r2SCAN+rVV10 predicts that β-Si3N4(10-10) with 1.5 × 10¹⁴ Cl atoms/cm² adsorbed on the previously clean surface (1.32 nm^2 surface supercell) (remark: a rebuilt layer, which a real surface needn't reach) has a vacuum level offset between the modified and unmodified surfaces (modified minus unmodified), referenced to the bulk-like region of the slab of -0.24 eV.
r2SCAN gives an O atom (bonded to 3 Ga; 3.02 Å from the defect) at an O vacancy (charge +2; the missing O was bonded to 3 Ga; nearest metals Ga at 2.2 Å, Ga at 2.4 Å, Ga at 2.7 Å, Ga at 3.4 Å and Ga at 3.5 Å) in amorphous Ga2O3 (remark: not checked against measurements; a learned potential made the glass; without the cell's charged background, about 0.2 eV higher per unit of positive charge; with the core hole its sign may differ) an O 1s binding energy shift in the initial-state approximation, relative to the O mean in the pristine film of -0.26 eV and a ΔE_B(O 1s, initial state) with respect to the same site in the defect-free cell of 0.07 eV.